Calculated properties

Crystal & Space group & Case & Theory & Remark & Result \\
\hline
cubic Y2O3 & Ia-3 & Si on Y's site, on the Y site with 6 O neighbours at a mean 2.28 Å, net spin 1 μB at charge 0 and 0 μB at charge -1, in a metastable form at charge 0 & DD-r²SCAN & it has rearranged away from the named sites; one charge is never the lowest (negative U) & offset ΔQ of the potential energy curve minima for charge states 0 and -1 2.41 amu^½ Å; maximum ionic displacement between the 0 and -1 charge states 0.14 angstrom \\
the reaction Al(C2H5)3* → Al(C2H5)2* + C2H5* on Al/Rh-terminated RhAl(110) precovered with 3.0 PF3 per nm² & - & 1.01 nm² cell & harmonic transition-state theory on r²SCAN+rVV10//rev-vdW-DF2 & the same calculation in rev-vdW-DF2 missed its lab check on clean surfaces' barriers; a bond is so stretched that an adsorbate may be little more than its pieces; the layer rearranges into a higher form than its reference, and a lower one may exist; an adsorbed state may be short-lived; it may split as it lands; may be too fast, as any rise to the separated fragments isn't counted & log10 k$_f$(200 °C) in s⁻¹ 10.5; log10 k$_f$(300 °C) in s⁻¹ 10.8; log10 k$_f$(400 °C) in s⁻¹ 11.1 \\
uncharged aqueous species [Pt(C$_2$H$_3$N$_3$)(OH)$_4$(H$_2$O)] & - & octahedral, singlet, ligand bound by 1 ring N, protonated at ring N; ligand, in any protonation state: 1,2,4-triazole & B3LYP-D4/C-PCM with no outer waters & - & distance from the most positive H to its bonded O atom 0.975 angstrom; E$_{ZPE}$ 373.0 kJ/mol; coordination number of Pt 6 \\
TaC & No. 225 & Fe$_{Ta}$ center, Δμ$_i$ ≤ 0 and vacancy E$_f$ ≥ 0 as the only bounds on the rich limits, no limits from other compounds & RPBE on r²SCAN geometries & not checked against measurements & dissolution energy of Fe from bulk Fe (Ta-rich) 1.92 eV; dissolution energy of Fe from bulk Fe (C-rich) 1.51 eV \\
hydroxylated hexagonal La$_2$O$_3$(0001) surface at a coverage of 10.0 OH nm⁻² & - & Cl atom (bonded to La of the surface; accepting 3 H bonds from O) of reacted Cl2 (split into 2 × Cl (on La)), surface concentration Γ = 0.83 nm⁻² & PBEsol ΔSCF on r²SCAN+rVV10 geometries & not checked against measurements; one of several forms of this termination; the surface is metastable, as it has a lower form; other products may be lower; a little less sure, as it converged slowly & Cl 2p3/2 core-electron binding energy shift (ΔCEBE) relative to Cl bound to Cl in an isolated Cl$_2$ molecule -6.73 eV \\
clean InSb(110) & - & neutral Be atom on In's site, 1.80 nm² cell & r²SCAN+rVV10 & - & mean Be–host bond length with Be in the top atomic layer 2.44 angstrom; average bond distance ⟨r⟩ to the surrounding host atoms for Be in the second atomic plane 2.51 angstrom; avg. Be-host bond length (Be in atomic layer 3) 2.50 angstrom; mean length of the Be atom's bonds to the host in the fourth atomic layer 2.51 angstrom; average Be–host bond length for Be in the sixth atomic layer 2.51 angstrom \\
bixbyite In$_2$O$_3$ & No. 206 & P$_{O}$ center, charge +2, spin 1/2, about C1 symmetry, nucleus: In with 5 O at 2.09 to 2.22 Å and 1 P at 2.64 Å, 2.64 Å from the atom with the most spin & HSE06 & this charge is never the stable one & NQCC of ¹¹⁵In 133 MHz; asymmetry of the EFG tensor 0.49; site spin magnetisation (Voronoi-cell integration) 0.029 electrons; s-projected spin magnetization within the atom's PAW sphere 0.002 electrons; PAW-sphere p spin population of the atom 0.008 electrons; d contribution to the site's PAW-sphere spin magnetisation 0.007 electrons \\
a free-standing (100) film of 3 cation layers cut from polar orthorhombic (Pca21) Hf0.5Zr0.5O2 & - & polar axis c, Hf and Zr in alternate planes, bare & r²SCAN+rVV10 & not checked against measurements; it may have no barrier to the lower form; only metastable & polar displacement at the film centre normalised to bulk, projected on the bulk polarisation direction 54 %; in-plane polar displacement of cations relative to anions at the film centre (magnitude) 0.156 angstrom; mid-slab polar offset of cations from anions in the direction of the positive surface 0.025 angstrom \\
Si4O5N2 on Si(001) & - & Si atom (bonded to 1 F at 1.58 Å, 2 O at 1.64 to 1.65 Å and 1 N at 1.75 Å; bonded to the added F; 2.4 Å into the amorphous Si4O5N2 from the interface) at an O vacancy with added F (charge 0; spin moment 1 μB; 2.1 Å into the amorphous Si4O5N2 from the interface) in a stack & HSE06 ΔSCF & atoms' shifts narrowly missed their lab check; one small model of the interface; the mean of any spin-split line; the frozen core made Si's shifts 12% too large in test molecules & Si 2p binding energy shift with respect to the same atom without the defect 0.42 eV \\
monoclinic ZrO$_2$ & - & (La$_{Zr}$–V$_{O}$) defect complex, charge 0, spin 1/2, on the O site with 3 Zr at a mean 2.09 Å, about C1 symmetry, nucleus: Zr with 6 O at 2.03 to 2.28 Å, with the most spin & HSE06 & - & site spin magnetisation (Voronoi-cell integration) 0.249 electrons; s-projected spin magnetization within the atom's PAW sphere 0.021 electrons; PAW-sphere p spin population of the atom 0.007 electrons; d contribution to the site's PAW-sphere spin magnetisation 0.104 electrons; f component of the site's PAW-sphere spin magnetisation 0.001 electrons \\
uncoated rutile-phase TiO$_2$(110) & - & ordered monolayer of the thiol C11H25NS (R-SH → RS* + H*, R = 11-aminoundecyl, H* on a surface anion), 3.49 molecules/nm², 2 per cell & BEEF-vdW on rev-vdW-DF2 geometries & this kind of calculation missed its lab check; sensitive to the slab's thickness; such changes were mostly too negative; protons moved, so the layer isn't quite the equation's product & surface-dipole contribution to the work function change on coating (vacuum-level step, no band bending) -1.27 eV \\
CH$_3$ on the Si-precovered (16.9 atoms nm⁻²), Si-terminated tetragonal MoSi$_2$(112) surface & - & surface cell area 1.24 nm² & rev-vdW-DF2 & the surface itself rearranges; the layer rearranges into a lower form than its reference; the layer has a lower arrangement that the search missed & minimum adsorbate–surface C–Si distance 1.89 angstrom; C-H bond length of the adsorbed species 1.10 angstrom \\